Within DFT (PBEsol), ZnCdSi$_{2}$O$_{6}$ (R3) (+1.5% (0001) biaxial strain) is found to have a conduction-band effective mass of 0.30 m₀.

PbMgCo$_{4}$ (P$\bar{6}$m2) (P = 10 GPa) was studied in DFT-LDA, where its total magnetic moment per atom equals 0.6 μ_B/atom.

Within DFT (PBEsol), TiMoN (P3m1) (on the lattice of TiMoC) is found to have a ⟨d$_{NN}$⟩ of 2.079 Å and a mean distance between the nitrogen site and the 6 closest atoms of 2.088 Å.

CoNi4Si10 (I4/m) (+1.5% shear strain between [001] and [100]) was studied in PET-OMat-S (machine-learned potential), where its strain-induced change in total energy equals 0.594 meV/atom and its shear stress component equals 0.929 GPa.

Within DFT (PBEsol), TiWN (P3m1) is found to have a formation energy from the elements of -0.9 eV/atom.

GaBiSe$_{2}$Te (P3m1) (P = 0.5 GPa) was studied in r2SCAN+D3(BJ), where its calculated band gap E$_{g}$ equals 0.0 eV.

Within PET-OMat-S (machine-learned potential), C14 Os$_{2}$Sc ([1$\bar{1}$00] axis strained uniaxially by +0.5%) is found to have a strain-induced change in total energy of 0.216 meV/atom and an axial stress under uniaxial loading (tensile positive) of 0.810 GPa.

NiCo$_{2}$Pd (Pmm2) was studied in DFT (PBE), where its density equals 9.636 g/cm³, its ⟨d$_{NN}$⟩ equals 2.517 Å, its lattice parameter along the a axis equals 2.616 Å, its b lattice parameter equals 4.179 Å, its lattice parameter c equals 4.460 Å and its mean distance between the palladium site and the 12 closest atoms equals 2.596 Å.

Within GLLB-SC, an atomically thin sheet of CdF$_{2}$ is found to have a conduction-band effective mass of 0.65 m₀.

Co$_{2}$K$_{2}$O$_{3}$ (P2$_{1}$/c) was studied in PBE+U, where its maximum spin magnetic moment on a single atom equals 2.580 μB.

CdSiAs$_{2}$ (R3m) was studied in SCAN, where its average DOS within approximately ±0.2 eV of the Fermi level equals 0.254 states/eV per atom.

NiCoF$_{4}$ (Cmmm) (+1.2% (001) biaxial strain) was studied in MACE-MPA-0 (machine-learned potential), where its average volume per atom equals 12 Å³ per atom.